{"formula": "PdZnAl6", "sg": "Pmmm", "case": "[100] axis strained uniaxially by -3%", "xc": "DFT-PBE", "volume per atom [Å³ per atom]": 16}
{"formula": "PdNi7", "sg": "P2/m", "xc": "MEAM (force field)", "remark": "without LO-TO splitting", "highest-frequency Γ mode without LO–TO splitting [cm-1]": 312}
{"formula": "ordered AlAs0.5Sb0.5", "sg": "R3m", "case": "under biaxial strain of -2% in the (11-20) plane", "xc": "DFT-PBE", "energy relative to the unstrained structure [meV/atom]": 8.413, "average in-plane stress (σxx + σyy)/2 (tensile > 0) [GPa]": -2.483}
{"formula": "TaNb5AsP5", "sg": "Cm", "case": "+2.25% biaxial strain in the (010) plane", "xc": "DFT-PBEsol", "calculated E_gap [eV]": 0.0}
{"formula": "ordered Na0.5Li0.5MgF3", "sg": "Amm2", "case": "2.5 GPa", "xc": "DFT (LDA)", "average electron effective mass [m₀]": 0.57}
{"formula": "MgZn2S2Se", "sg": "Imm2", "xc": "PET-MAD-S 1.6 (machine-learned potential)", "compression modulus [GPa]": 64}
{"formula": "ordered In0.4Ga0.4Al0.2As", "sg": "Cm", "case": "[001] axis strained uniaxially by +1.5%", "xc": "DFT-r2SCAN", "maximum distance from In to its first-shell neighbors [Å]": 2.645, "average transverse strain [%]": -0.480}
{"formula": "AgNiAl3", "sg": "P3m1", "xc": "DFT-PBE", "lowest optical phonon frequency at Γ (imaginary shown as negative) [cm-1]": 119.8}
{"formula": "La3AlO6", "sg": "P3m1", "xc": "DFT-PBE", "remark": "doubtful", "harmonic average of the effective mass of holes over crystal directions [m₀]": 5.284}
{"formula": "YGa2Al3N6", "sg": "Cm", "xc": "DFT-PBEsol", "volume per atom [Å³ per atom]": 12}
{"formula": "Cd6SSe4Te", "sg": "P3m1", "xc": "Stillinger-Weber (force field)", "C44 [GPa]": 27.55, "polycrystalline Poisson's ratio ν (Hill average)": 0.262, "vL (polycrystal) [km/s]": 4.007, "transverse acoustic velocity vT in polycrystalline form [km/s]": 2.275, "Debye temperature ΘD from the average sound velocity [K]": 247.6}
{"formula": "Ga2AlAs3", "sg": "Cm", "xc": "MACE-MPA-0 (machine-learned potential)", "remark": "without LO-TO splitting", "highest-frequency Γ mode without LO–TO splitting [cm-1]": 333}